When Al2Zn2Sr in I4/mmm is calculated with GGA-PBEsol, the E_form is -0.29 eV atom⁻¹.